1. ZnSiO3 in R32, no. 155: r2SCAN meta-GGA electron band mass 0.34 mₑ